HF on Ge(100)-(2×1) with each dimer atom capped by a single H, adsorbed as the whole molecule, 0.78 per square nanometre by ωB97M-V//r2SCAN+rVV10 (remark: not checked against measurements) => adsorption energy (negative if bound) -0.22 eV